First-principles data

Compound, Symmetry, System, Functional, Remark, Isotropic hyperfine parameter a for ²⁷Al [MHz], ²⁷Al dipolar hyperfine coupling b (A∥ = a_iso + 2b) [MHz]
aluminum nitride AlN, -, "pair made of a Li dopant on an Al site and a Ga dopant on an Al site, charge +1, spin 3/2, about Cs symmetry, nucleus: Al with 4 N at 1.87 to 1.89 Å, 3.81 Å from the atom with the most spin, mean of 2 alike", r2SCAN on HSE06 geometries, the isotropic part lacks core polarization, -8.56, 0.35
alpha-Al2O3, R-3c, "interstitial Ni, charge +3, spin 1/2, about Ci symmetry, nucleus: Al with 6 O at 1.80 to 1.98 Å and 1 Ni at 2.28 Å, 2.28 Å from the atom with the most spin, mean of 2 alike", HSE06, the isotropic part lacks core polarization, -4.09, 1.14